BaSb3 [C2/m] by r2SCAN → lattice constant a 10.92 Å, lattice constant b 8.648 Å, lattice constant c 6.567 Å
rhombohedral Pd$_2$AgCuIn [R3m] by r2SCAN → lattice constant a 2.926 Å, lattice constant c 32.66 Å, density 10.27 g/cm³, mean distance to the nearest neighbour 2.729 Å, shortest distance between two atoms 2.682 Å
monoclinic InAsS [P2$_1$/m] by PBEsol → lattice constant a 3.945 Å, lattice constant b 3.837 Å, lattice constant c 8.413 Å
VSnS3Se [Ima2], Cl substituting for Se, 16.7% Cl by r2SCAN → lattice constant a 7.614 Å, lattice constant b 10.33 Å, lattice constant c 6.828 Å, mean distance from the doped site to its 4 nearest neighbours 2.839 Å, change in volume per atom 0.366 %
tetragonal RuRh$_8$ [I4/mmm] by PBEsol → lattice constant a 8.016 Å, lattice constant c 3.774 Å, density 12.66 g/cm³, mean distance to the nearest neighbour 2.645 Å, mean distance from Rh to its 12 nearest neighbours 2.673 Å
triclinic InAl$_3$B$_2$As$_6$ [P1], Ga$_\text{B}$ center (site 1 of 2), 1-in-8 replacement by r2SCAN → lattice constant a 3.884 Å, lattice constant b 6.731 Å, lattice constant c 10.42 Å, mean distance from the doped site to its 4 nearest neighbours 2.543 Å, change in volume per atom 1.575 %
hexagonal Hf$_6$CuTe$_2$ [P$\bar{6}$2m] by r2SCAN → lattice constant a 7.550 Å, lattice constant c 3.762 Å, density 12.42 g/cm³, mean distance to the nearest neighbour 2.801 Å, mean distance from Hf to its 11 nearest neighbours 3.099 Å
In2Ga2AsSb3 [Pm], Te substituting for Sb (site 3 of 3), 1 in 12 by r2SCAN → lattice constant a 7.239 Å, lattice constant b 4.430 Å, lattice constant c 7.615 Å, mean distance from the doped site to its 4 nearest neighbours 2.840 Å, change in volume per atom 0.846 %